First-principles data

## LaCl<sub>3</sub>(10-10), reaction La* + 3 Cl* + Htfac(g) → La vacancy + LaCl2(tfac)(g) + HCl(g) (tfac = trifluoroacetylacetonate) at a top La atom (originally bonded to 8 Cl), periodic surface cell, 1.96 nm² in area
RPBE//r2SCAN+rVV10 results
remark: r2SCAN+rVV10 missed its lab check on which materials etch
overall reaction energy per atom removed: 1.82 eV

## amorphous GaZnO_x (Ga/Zn = 1/2), Zn atom (neighbours O at 1.83, 1.85 and 1.94 Å; nearest metal Zn at 2.86 Å; 2.7 Å from the defect) at an O vacancy (charge +2; the missing O was bonded to 1 Ga and 3 Zn; nearest metals Zn at 2.3 Å, Zn at 2.4 Å, Zn at 2.7 Å, Ga at 3.0 Å and Ga at 3.5 Å)
LAK ΔSCF on r2SCAN geometries results
remark: not checked against measurements; a learned potential made the glass; without the cell's charged background, about 0.2 eV higher per unit of positive charge
core-level Zn 2p binding-energy shift (relative to its element's mean in the defect-free film): 0.81 eV

## wurtzite GaN in P6<sub>3</sub>mc, #186, nearest-neighbor F<sub>N</sub>–P<sub>N</sub> pair, charge state +1, total spin 1/2, approximate point group C1
HSE results
remark: this charge is never the stable one
net spin on all the F atoms: 0.11 electrons
net spin on all the Ga atoms: 0.55 electrons
net spin on all the N atoms: 0.32 electrons
net spin on all the P atoms: 0.03 electrons

## the reaction SiH3CH3* → SiH2CH3* + H* on Ni/Si-terminated NiSi(111) precovered with 1.9 (Cp) per nm², 1.54 nm² cell
optB88-vdW//rev-vdW-DF2 results
remark: the same calculation in rev-vdW-DF2 missed its lab check on clean surfaces' barriers; the clean surface's cell may differ in width
energy of the transition state less that on the clean surface, both relative to the gas: -0.02 eV